At the GGA-PBEsol level, the (110) surface of TiN (film 4.5 angstroms in thickness) shows an electronic density of states near the Fermi level (within about 0.2 eV) of 0.531 states/eV per atom. According to RPBE, the (001) surface of δ-HfN (film 13.5 angstroms in thickness) has an electronic density of states near the Fermi level (within about 0.2 eV) of 0.266 states/eV per atom. At the GGA-PBE level, the (010) surface of TaMo4 (Fmmm) (4.5 Å film) shows an electronic density of states near the Fermi level (within about 0.2 eV) of 0.954 states/eV per atom. According to GGA-PBE, RhSi (P2₁/c, no. 14) (remark: doubtful) has an electronic density of states near the Fermi level (within about 0.2 eV) of 0.094 states/eV per atom. At the LDA level, the (001) surface of CrSi (P213) (11.4 Å film) (remark: doubtful) shows an electronic density of states near the Fermi level (within about 0.2 eV) of 1.028 states/eV per atom. At the WC level, the (110) surface of Th (Fm3̄m, no. 225) (film 5.3 angstroms in thickness) shows an electronic density of states near the Fermi level (within about 0.2 eV) of 2.069 states/eV per atom. At the PBE+D3 level, SrAl2Si2 (P-3m1) shows an electronic density of states near the Fermi level (within about 0.2 eV) of 0.135 states/eV per atom. According to LDA, the (001) surface of Al (film 8.0 angstroms in thickness) (remark: doubtful) has an electronic density of states near the Fermi level (within about 0.2 eV) of 0.470 states/eV per atom. According to GGA-PBEsol, the (112̄0) surface of NiZnInBi (P3m1, no. 156) (film 6.4 angstroms in thickness) has an electronic density of states near the Fermi level (within about 0.2 eV) of 0.650 states/eV per atom. At the PW91 level, a film, in (101̄0) orientation, of TaMoN₂ (roughly 7 angstroms thick) shows an electronic density of states near the Fermi level (within about 0.2 eV) of 0.445 states/eV per atom. According to LDA, the (100) surface of Co₂ZrSi₂ (I4/mmm, no. 139) (film 7.4 angstroms in thickness) has an electronic density of states near the Fermi level (within about 0.2 eV) of 1.016 states/eV per atom. According to GGA-PBE, the (101) surface of beta-Sn (I41/amd) (11.3 Å film) has an electronic density of states near the Fermi level (within about 0.2 eV) of 0.467 states/eV per atom.